Calculations on a Zr adatom on Cu(100) with r²SCAN+rVV10 (remark: this method missed its lab check on barriers) yield a hopping diffusion barrier in the easiest direction of 0.481 eV and a barrier for exchange with a surface atom of 0.737 eV.
Calculations on an Ag adatom on W(211) with r²SCAN+rVV10 (remark: this method missed its lab check on barriers; the slab's magnetism may be an artefact) yield a hopping diffusion barrier in the easiest direction of 0.248 eV.
With GGA-PBEsol, we obtain for an isolated Co adatom on Al(111) with 25% Mn in the top layer (remark: not checked against measurements; the adatom is metastable, as it's lower once it enters or rearranges the surface; a lower route may have been missed; the adatom is partly embedded, or the surface buckles under it; functionals disagree on its spin; the added element's arrangement is assumed) a hopping diffusion barrier in the easiest direction of 1.821 eV.
Calculations on a single adsorbed titanium atom on (110)-oriented molybdenum strained 3% in biaxial tension with GGA-PBEsol (remark: not checked against measurements) yield a hopping diffusion barrier in the easiest direction of 0.306 eV.
Calculations on a single adsorbed cobalt atom on (111)-oriented iridium strained 3% in biaxial tension with GGA-PBEsol (remark: not checked against measurements) yield a hopping diffusion barrier in the easiest direction of 0.425 eV.